## cubic Ag<sub>3</sub>TlZrS<sub>4</sub> (space group P-43m, #215), lattice parameters set to Ag<sub>3</sub>TlTiS<sub>4</sub> values
r2SCAN results
harmonic average of the effective mass of holes over crystal directions: 0.773 mₑ
elastic stiffness c11: 73.53 GPa
elastic stiffness c12: 36.02 GPa
elastic stiffness c44: -4.86 GPa

## trigonal Li<sub>3</sub>AgSc<sub>4</sub>Se<sub>8</sub> (space group P-3m1, #164)
mBEEF results
harmonic average of the effective mass of holes over crystal directions: 0.382 mₑ

## monoclinic Y<sub>2</sub>LuScS<sub>6</sub> (space group C2/m, #12)
AK13 results
harmonic average of the effective mass of holes over crystal directions: 0.813 mₑ

## tetragonal Al<sub>4</sub>GaAs<sub>5</sub> (space group I-4, #82)
PBEsol results
harmonic average of the effective mass of holes over crystal directions: 0.204 mₑ
G<sub>H</sub>: 40.04 GPa
VRH Young's modulus: 101.3 GPa
Poisson's ratio (Voigt–Reuss–Hill average): 0.265
Vickers hardness (empirical model): 6.047 GPa

## In2Ge2O7 (space group Fd-3m), +0.75% biaxial strain in the (111) plane
r2SCAN results
remark: doubtful
harmonic average of the effective mass of holes over crystal directions: 1.889 mₑ

## orthorhombic MgF<sub>2</sub> (space group Cmce, #64)
PBEsol results
remark: doubtful
harmonic average of the effective mass of holes over crystal directions: 3.359 mₑ

## monoclinic MgZnMo<sub>2</sub>O<sub>8</sub> (space group P2, #3), [010], [001] shear strain component = +0.75%
mBJ results
remark: doubtful: the differences between the cells may be largely numerical noise or rounding
harmonic average of the effective mass of holes over crystal directions: 2.815 mₑ

## tetragonal ZnCdSi<sub>2</sub>As<sub>4</sub> (space group I-4, #82)
PBEsol results
harmonic average of the effective mass of holes over crystal directions: 0.152 mₑ
G<sub>H</sub>: 37.51 GPa
VRH Young's modulus: 95.67 GPa
elastic stiffness c11: 107.1 GPa
elastic stiffness c12: 51.78 GPa

## BaTiO3 (space group Amm2)
MS2 results
remark: doubtful
harmonic average of the effective mass of holes over crystal directions: 1.163 mₑ

## orthorhombic InGa<sub>4</sub>AlSb<sub>6</sub> (space group Pmm2, #25)
r2SCAN results
harmonic average of the effective mass of holes over crystal directions: 0.080 mₑ
median energy of optical excitations: 3.426 eV

## rhombohedral BaNiC<sub>2</sub>O<sub>6</sub> (space group R-3m, #166)
r2SCAN-L results
remark: not the ground state
harmonic average of the effective mass of holes over crystal directions: 3.034 mₑ
largest single-site spin moment (m<sub>max</sub>): 1.697 μB

## Sc5GaN6 (space group C2/m), +1% biaxial strain in the (001) plane
SCAN results
harmonic average of the effective mass of holes over crystal directions: 0.431 mₑ

## monoclinic SrTaH<sub>7</sub> (space group P2<sub>1</sub>/m, #11), at a pressure of 9 GPa
PBEsol results
harmonic average of the effective mass of holes over crystal directions: 0.424 mₑ

## monoclinic C<sub>10</sub>H<sub>10</sub>Cl<sub>4</sub>N<sub>2</sub>Zn (space group P2<sub>1</sub>/c, #14)
r2SCAN+D3(BJ) results
remark: doubtful
harmonic average of the effective mass of holes over crystal directions: 4.285 mₑ

## monoclinic C<sub>22</sub>F<sub>14</sub> (space group P2<sub>1</sub>/c, #14), (010) biaxial strain, ε = -2%
r2SCAN+D3(BJ) results
harmonic average of the effective mass of holes over crystal directions: 2.363 mₑ

## Sn2GeZnS4 (space group Pm)
rVV10 results
harmonic average of the effective mass of holes over crystal directions: 1.097 mₑ
G<sub>H</sub>: 13.29 GPa
VRH Young's modulus: 34.31 GPa
Poisson's ratio (Voigt–Reuss–Hill average): 0.290

## rhombohedral KLaIn<sub>2</sub>Cl<sub>6</sub> (space group R3, #146)
r2SCAN results
harmonic average of the effective mass of holes over crystal directions: 3.928 mₑ
G<sub>H</sub>: 2.78 GPa
VRH Young's modulus: 7.71 GPa
elastic stiffness c11: 23.13 GPa
elastic stiffness c12: 19.11 GPa

## monoclinic C<sub>16</sub>H<sub>12</sub>Te<sub>2</sub> (space group P2<sub>1</sub>, #4)
r2SCAN+D3(BJ)-ATM results
harmonic average of the effective mass of holes over crystal directions: 2.711 mₑ

## rhombohedral InGaS<sub>3</sub> (space group R3m, #160)
N12 results
remark: doubtful
harmonic average of the effective mass of holes over crystal directions: 1.539 mₑ

## r-BN (space group R3m, #160), [1-100], [11-20] shear strain component = +3%
SCAN results
remark: doubtful
harmonic average of the effective mass of holes over crystal directions: 0.924 mₑ

## trigonal In<sub>4</sub>Ga<sub>2</sub>Se<sub>5</sub>S (space group P3m1, #156), at a pressure of 6 GPa
MS-B86bl results
harmonic average of the effective mass of holes over crystal directions: 0.232 mₑ

## Rb2SnPo2 (space group Ibam)
r2SCAN results
harmonic average of the effective mass of holes over crystal directions: 1.135 mₑ

## BiCrCl6 (space group C2)
HSE06 results
harmonic average of the effective mass of holes over crystal directions: 2.982 mₑ
largest single-site spin moment (m<sub>max</sub>): 2.870 μB

## monoclinic Mg<sub>4</sub>Se<sub>2</sub>I<sub>3</sub>Br (space group Cm, #8)
optB86b-vdW results
harmonic average of the effective mass of holes over crystal directions: 0.568 mₑ